DFT results

Formula & Space group & Theory & Result \\
\hline
SnIBr & Imma & r²SCAN+rVV10, averaged at 300 K & avg. mh* 0.18 m_0 \\
B2 RhBe & - & DFT (PBE) & net spin moment 0.00 μB per atom \\
trigonal NaGe2H2(OH) & P-3m1, trigonal & r²SCAN+rVV10 & me* 0.10 m_0 \\
RbK2CuS2 & C2/c & r²SCAN+rVV10 & ΔEf -1.07 eV atom⁻¹ \\